{"formula": "CrFBr2", "sg": "Immm", "xc": "DFT (LDA)", "net spin moment [Bohr magnetons per atom]": 0.8}
{"formula": "Fe2Pt7", "sg": "Fmmm", "xc": "DFT-PBEsol", "net spin moment [Bohr magnetons per atom]": 0.9}
{"formula": "CaSb2VO6", "sg": "R3", "xc": "PBE+U", "net spin moment [Bohr magnetons per atom]": 0.1}
{"formula": "FeRhAu", "sg": "P4/nmm", "xc": "DFT-PBEsol", "net spin moment [Bohr magnetons per atom]": 1.0}
{"formula": "Mn2Ag2AsS6", "sg": "C2/m", "case": "C2/m order with 56% unlike pairs", "xc": "DFT-PBEsol", "remark": "doubtful: the cells may differ in a second way, such as a distortion that only some of them made, so their differences needn't come from the stated change", "net spin moment [Bohr magnetons per atom]": 0.5}
{"formula": "Co2NiPd", "sg": "P2_1/m", "case": "on the lattice of Co2NiCu", "xc": "DFT-HSE06", "remark": "doubtful: the cell isn't fully relaxed", "net spin moment [Bohr magnetons per atom]": 1.3}
{"formula": "CeSn", "sg": "Pm-3m", "xc": "WC", "net spin moment [Bohr magnetons per atom]": 0.6}
{"formula": "Tl2MnSiSe4", "sg": "I-42m", "xc": "DFT-PBEsol", "net spin moment [Bohr magnetons per atom]": 0.0}
{"formula": "GdGa2", "sg": "P6/mmm", "case": "+3% uniaxial strain along [1-100]", "xc": "DFT-PBEsol", "net spin moment [Bohr magnetons per atom]": 2.4}
{"formula": "Ti2WMoCo8", "sg": "P3m1", "xc": "optPBE-vdW", "net spin moment [Bohr magnetons per atom]": 0.5}
{"formula": "Mo4ReS9Te", "sg": "Cm", "case": "-2.4% biaxial strain in the (001) plane", "xc": "HSE06+D3(BJ)", "net spin moment [Bohr magnetons per atom]": 0.1}
{"formula": "Ag2MoBr6", "sg": "R-3", "xc": "HSEsol", "net spin moment [Bohr magnetons per atom]": 0.2}
{"formula": "IrMn3Ag2", "sg": "Pm", "case": "-1% biaxial strain in the (001) plane", "xc": "DFT-PBEsol", "net spin moment [Bohr magnetons per atom]": 0.6}
{"formula": "VTiPtSe6", "sg": "P3m1", "case": "on the lattice of VSnPtSe6", "xc": "rev-vdW-DF2", "net spin moment [Bohr magnetons per atom]": 0.1}
{"formula": "TiWAl10", "sg": "P312", "case": "+1.5% biaxial strain in the (0001) plane, other dimensions held", "xc": "DFT-r2SCAN", "remark": "doubtful", "net spin moment [Bohr magnetons per atom]": 0.1}
{"formula": "Pu2Co", "sg": "P-62m", "xc": "DFT-PBEsol", "net spin moment [Bohr magnetons per atom]": 3.5}